[transition-state theory on optB88-vdW//r²SCAN+rVV10] amorphous SiO2 with 4.1 OH/nm², reaction O-H* + Ru(EtCp)2 → O-Ru(EtCp)* + EtCpH (Ru(EtCp)2 = bis(ethylcyclopentadienyl)ruthenium) at a full inhibitor layer of HCOOH (bound by HCOOH + OH* → CHO2* + H2O; 4.1 per nm²), less one molecule per cell,, cell footprint 1.45 nm², gas pressure set to 10 Pa (remark: not checked against measurements; from a constrained structure, not a true saddle; one patch of a glass that a learned potential made; the slab has a lower form; with estimated vibrations): E_a(from adsorbed state, 250 °C) in the Arrhenius rate law = 2.70 eV, log10 of the rate constant from the adsorbed state in s⁻¹ at 250 °C = -14.9, log10 of the reverse rate constant in s⁻¹ at 250 °C = 5.9, log10 of the reaction probability per surface collision at 250 °C = -24.3